With r2SCAN+D3(BJ), we obtain for C3H3BrO2 [Cmc21] (at 4 GPa) (remark: doubtful) a hole effective mass (harmonic mean over directions) of 2.640 m0.
Calculations on BiInRb2Cl6 [#146] with mBJ yield a hole effective mass (harmonic mean over directions) of 0.441 m0.
With SOGGA11, we obtain for keatite (SiO2) (sheared by +1.2% between the [001] and [110] axes) (remark: doubtful) a hole effective mass (harmonic mean over directions) of 3.360 m0.
With r2SCAN+rVV10, we obtain for C20H18 [#5] (+2.4% biaxial strain parallel to (001)) a hole effective mass (harmonic mean over directions) of 3.019 m0, a strain energy per atom of 0.197 meV atom⁻¹ and a mean biaxial stress (tension positive) of 0.168 GPa.
With DFT-PBEsol, we obtain for chalcopyrite AlCuS2 (-0.5% biaxial strain parallel to (001)) a hole effective mass (harmonic mean over directions) of 0.654 m0, a strain energy per atom of 0.311 meV atom⁻¹ and a mean biaxial stress (tension positive) of -0.493 GPa. Experiment gives unstrained AlCuS2 (I-42d) a hole mass of 1.1 m_e (single crystal, heavy holes, topmost valence band V1, from exciton translation mass 1.0-1.3, exciton reflectivity analysis).
Calculations on ordered Zn0.4Mg0.6S0.8Se0.2 [#160] with DFT-PBEsol yield a hole effective mass (harmonic mean over directions) of 0.621 m0.
With DFT-PBEsol, we obtain for MnZn6O8 [#225] a hole effective mass (harmonic mean over directions) of 0.901 m0 and a maximum local spin moment of 2.470 Bohr magnetons.
Calculations on C10H10Cl6IN2P [#12] with HSE06+D3(BJ) (remark: doubtful) yield a hole effective mass (harmonic mean over directions) of 2.072 m0.
Calculations on SrAu2F12 [P-4m2] with SG4 (remark: doubtful) yield a hole effective mass (harmonic mean over directions) of 4.226 m0.
With DFT (LDA), we obtain for a 2D sheet of ordered SnSe0.5Te0.5 (in-plane strain: -1%, biaxial) a hole effective mass (harmonic mean over directions) of 0.153 m0.
Calculations on ordered In0.2Al0.8As0.8Sb0.2 [#119] with DFT-r2SCAN yield a hole effective mass (harmonic mean over directions) of 0.223 m0, a Hill shear modulus of 38.17 GPa, an E_Hill of 96.39 GPa, an elastic tensor component C11 of 126.7 GPa and an elastic tensor component C12 of 26.66 GPa.
Calculations on PdSe2Br6 [#2] with r2SCAN+D3(BJ) (remark: doubtful) yield a hole effective mass (harmonic mean over directions) of 1.199 m0.